Simulation summary

## clean c-TaN(100) with a distorted structure, surface Ta atom (bonded to H and 5 N; 0.7 Å below the adsorbate-free surface's top heavy atom; one of 2 alike) beside intact adsorbed SiH2(NHtBu)2, coverage = 0.65/nm2
RPBE ΔSCF on r2SCAN+rVV10 geometries results
remark: its lab check passed, but had no case like this; the thin slab distorts; the surface is metastable, as it has a lower form; the slab is probably too thin, so it may be 0.4 eV off
Ta 4f7/2 relative binding energy (substrate line set to zero): -0.33 eV